Computed values

At the r2SCAN level, a Ru substitutional on Rh (next to 6 Rh and 6 Sn) in Sn3Rh5 (Cmmm, No. 65) (1 in 20) shows an electronic DOS in a window of about ±0.4 eV centered on the Fermi energy of 0.539 states/eV per atom.

At the HSEsol level, neutral Pt on the Au site (site 2 of 2) in ZnAu2Pt (I-4m2, No. 119) (32-atom cell) shows an electronic DOS in a window of about ±0.4 eV centered on the Fermi energy of 0.216 states/eV per atom.

At the HSE06 level, a neutral Pd vacancy (site 3 of 3) in La2Pd4As3P (P-4m2) (40-atom cell) shows an electronic DOS in a window of about ±0.4 eV centered on the Fermi energy of 0.324 states/eV per atom.

At the TM level, CrCo5As (P4/mmm) (remark: doubtful) shows an electronic DOS in a window of about ±0.4 eV centered on the Fermi energy of 0.960 states/eV per atom, a spin polarisation near the Fermi level of -48.35 % and a largest atomic spin magnetic moment of 1.242 μB.

At the r2SCAN+rVV10 level, a P substitutional on N in Mn6CN2 (P-31m, No. 162) (1 in 6) shows an electronic DOS in a window of about ±0.4 eV centered on the Fermi energy of 0.517 states/eV per atom, a spin polarisation near the Fermi level of -14.46 %, a total spin magnetic moment of the cell of 46.68 μB and a largest atomic spin magnetic moment of 2.737 μB.

According to r2SCAN+SOC, Al6RhIr5 (Cmmm, No. 65) has an electronic DOS in a window of about ±0.4 eV centered on the Fermi energy of 0.285 states/eV per atom.

According to rVV10, a neutral Nb monovacancy in NbSiSe (P4/nmm, No. 129) (48-atom cell) has an electronic DOS in a window of about ±0.4 eV centered on the Fermi energy of 0.402 states/eV per atom.

At the v2-sregTM level, neutral Si on the Rh site (5-fold site) in Rh6MgSi4 (P-6m2, No. 187) (33-atom cell) shows an electronic DOS in a window of about ±0.4 eV centered on the Fermi energy of 0.343 states/eV per atom.

At the HSE06 level, a Pb substitutional on Ga in Al4GaAg3La2 (P-4m2, No. 115) (1 in 4) shows an electronic DOS in a window of about ±0.4 eV centered on the Fermi energy of 0.365 states/eV per atom.

At the vdW-DF-cx level, IrTiSi (Pnma, No. 62) shows an electronic DOS in a window of about ±0.4 eV centered on the Fermi energy of 0.650 states/eV per atom.

At the r2SCAN+SOC level, IrMoNbZr (F-43m, No. 216) shows an electronic DOS in a window of about ±0.4 eV centered on the Fermi energy of 0.412 states/eV per atom.

At the r2SCAN level, a neutral Ta monovacancy (site 2 of 2) in MoTa3 (Immm, No. 71) (36-atom cell) shows an electronic DOS in a window of about ±0.4 eV centered on the Fermi energy of 0.920 states/eV per atom.

According to r2SCAN, a Pt substitutional on Ni in Ni2ZrHfGe4 (P4mm, No. 99) (1 in 8) has an electronic DOS in a window of about ±0.4 eV centered on the Fermi energy of 0.585 states/eV per atom.

According to HSE06, K substituting for Ba in BaTeSe2 (P4mm) (1 in 8) has an electronic DOS in a window of about ±0.4 eV centered on the Fermi energy of 0.196 states/eV per atom.

At the optB86b-vdW level, a Zr substitutional on Ta in Al2Ta (Pnma, No. 62) (1 in 8) shows an electronic DOS in a window of about ±0.4 eV centered on the Fermi energy of 0.389 states/eV per atom.

At the r2SCAN+SOC level, PdBaSb2 (P21/m, No. 11) shows an electronic DOS in a window of about ±0.4 eV centered on the Fermi energy of 0.364 states/eV per atom.

According to LDA, Co2Sc (Fd-3m, No. 227) has an electronic DOS in a window of about ±0.4 eV centered on the Fermi energy of 1.502 states/eV per atom, a spin polarisation near the Fermi level of -1.03 % and a largest atomic spin magnetic moment of 0.018 μB.

At the HSE06 level, Sr2Ag4SbAs3 (P-4m2) shows an electronic DOS in a window of about ±0.4 eV centered on the Fermi energy of 0.201 states/eV per atom.

According to r2SCAN-L, TaSn4Se10 (P-3m1) has an electronic DOS in a window of about ±0.4 eV centered on the Fermi energy of 0.205 states/eV per atom.

According to r2SCAN, a Ge substitutional on In (11-fold site) in In4Ag6Sr (P3, No. 143) (1 in 12) has an electronic DOS in a window of about ±0.4 eV centered on the Fermi energy of 0.357 states/eV per atom.

According to BEEF-vdW, Al3NiTi12 (P4/mmm, No. 123) has an electronic DOS in a window of about ±0.4 eV centered on the Fermi energy of 1.289 states/eV per atom.

At the r2SCAN+rVV10 level, neutral As on the Ga site (next to 1 N) in Ga3B5N4As4 (Cm, No. 8) (32-atom cell) (remark: doubtful) shows an electronic DOS in a window of about ±0.4 eV centered on the Fermi energy of 0.087 states/eV per atom.

According to LDA, a neutral As monovacancy in Sc6SiAs2Se3 (C2/m, No. 12) (36-atom cell) has an electronic DOS in a window of about ±0.4 eV centered on the Fermi energy of 0.400 states/eV per atom.

At the mBEEF level, a neutral Ga vacancy (9-fold site) in Sr2IrGa2 (C2/m) (30-atom cell) shows an electronic DOS in a window of about ±0.4 eV centered on the Fermi energy of 0.644 states/eV per atom.